Simulation summary

At the r2SCAN+U level, CoTiO3 (space group R-3) shows a total magnetic moment per atom of 0.0 μ_B/atom.

At the optB86b-vdW level, Au7CuO24Se8 (space group No. 2) shows a total magnetic moment per atom of 0.0 μ_B/atom.

At the r²SCAN level, CO3Tl (space group No. 63) shows a total magnetic moment per atom of 0.0 μ_B/atom.

At the r²SCAN level, O16Ru4Sr3 (space group No. 81) (remark: the magnetic order is undecided) shows a total magnetic moment per atom of 0.1 μ_B/atom.

According to r²SCAN, MgSi2Sm2 (space group No. 127) (remark: 4f moments left out) has a total magnetic moment per atom of 0.0 μ_B/atom.

According to HSE06, Li11InMo6O24 (space group P1) has a total magnetic moment per atom of 0.0 μ_B/atom.

According to r²SCAN, CsSb3Si27 (space group No. 51) has a total magnetic moment per atom of 0.0 μ_B/atom.

According to r²SCAN, La2Ga2Sb (space group R-3m) has a total magnetic moment per atom of 0.0 μ_B/atom.

At the r2SCAN+rVV10 level, CsIn8Ir3Ni6Sb2 (space group No. 166) shows a total magnetic moment per atom of 0.0 μ_B/atom.

At the r²SCAN level, OsRe3Sc2 (space group No. 194) shows a total magnetic moment per atom of 0.0 μ_B/atom.

At the r²SCAN level, Cu5NaO12V2 (space group No. 201) (remark: the magnetic order is undecided) shows a total magnetic moment per atom of 0.1 μ_B/atom.

At the r²SCAN level, KSb8Ti6 (space group No. 191) shows a total magnetic moment per atom of 0.0 μ_B/atom.

At the r2SCAN+rVV10 level, C7N2S2F5 (space group C2/c) shows a total magnetic moment per atom of 0.0 μ_B/atom.

According to r²SCAN, Al2BaHfO6 (space group No. 15) has a total magnetic moment per atom of 0.0 μ_B/atom.

According to r²SCAN, YIrAl2 (space group Cmcm) has a total magnetic moment per atom of 0.0 μ_B/atom.

According to r²SCAN, Cu7Na6O14 (space group No. 12) (remark: the magnetic order is undecided) has a total magnetic moment per atom of 0.0 μ_B/atom.

According to r2SCANh, Cu12MnSe24Si6Sr5 (space group No. 5) (remark: the magnetic order is undecided) has a total magnetic moment per atom of 0.1 μ_B/atom.

According to r²SCAN, CeFGdO3 (space group No. 67) has a total magnetic moment per atom of 0.0 μ_B/atom.

According to r2SCAN+U, O7Tm2V2 (space group No. 2) (remark: 4f moments left out; the magnetic order is undecided) has a total magnetic moment per atom of 0.2 μ_B/atom.

At the r2SCAN+rVV10 level, CaMoO6Pt (space group No. 149) shows a total magnetic moment per atom of 0.0 μ_B/atom.

At the r2SCAN+rVV10 level, Hf3Os8Sn2Ti3 (space group No. 221) shows a total magnetic moment per atom of 0.0 μ_B/atom.

According to optB86b-vdW, orthorhombic BiSbSe3 (space group No. 62) has a total magnetic moment per atom of 0.0 μ_B/atom.

According to r²SCAN, Ir5NaP3 (space group No. 129) has a total magnetic moment per atom of 0.0 μ_B/atom.

According to r²SCAN, CrMn11NP23 (space group No. 1) (remark: the magnetic order is undecided) has a total magnetic moment per atom of 0.0 μ_B/atom.